Calculated properties

## a-InGaZnO4 (low density, 4.75 g/cc), O atom (bonded to 1 In, 1 Ga and 2 Zn at 1.89 to 2.29 Å), pristine structure from quench run 7
r²SCAN with semicore states results
remark: such values missed their lab check; a learned potential made the glass; the sign means little, as η is near 1
C_Q (e²qQ/h) of ¹⁷O: 1.68 MHz